Simulation summary

## gas-phase reaction Ru(acac)3 → Ru(acac)2 + acac, acac: acetylacetonato
a collision-limit estimate on PBE0-D3(BJ) results
remark: not checked against measurements
log10 of an upper bound on the high-pressure rate constant in s⁻¹ (200 °C): -12.0
log10 of an upper bound on the high-pressure rate constant in s⁻¹ (300 °C): -6.1
log10 of an upper bound on the high-pressure rate constant in s⁻¹ (400 °C): -2.0

## the gas-phase reaction YCp2Et → YCp2 + Et
a collision-limit estimate on PBE0-D3(BJ) results
remark: not checked against measurements
log10 of an upper bound on the high-pressure rate constant in s⁻¹ (200 °C): -9.8
log10 of an upper bound on the high-pressure rate constant in s⁻¹ (300 °C): -4.7
log10 of an upper bound on the high-pressure rate constant in s⁻¹ (400 °C): -1.1

## gas-phase reaction GeHI3 → GeHI2 + I
a collision-limit estimate on ωB97M-V//PBE0-D3(BJ) results
remark: not checked against measurements
log10 of an upper bound on the high-pressure rate constant in s⁻¹ (200 °C): -8.0
log10 of an upper bound on the high-pressure rate constant in s⁻¹ (300 °C): -3.5
log10 of an upper bound on the high-pressure rate constant in s⁻¹ (400 °C): -0.4

## the gas-phase reaction Y(thd)3 → Y(thd)2 + thd, thd: 2,2,6,6-tetramethyl-3,5-heptanedionato
a collision-limit estimate on PBE0-D3(BJ) results
remark: not checked against measurements; the functionals disagree widely
log10 of an upper bound on the high-pressure rate constant in s⁻¹ (200 °C): -34.9
log10 of an upper bound on the high-pressure rate constant in s⁻¹ (300 °C): -25.1
log10 of an upper bound on the high-pressure rate constant in s⁻¹ (400 °C): -18.2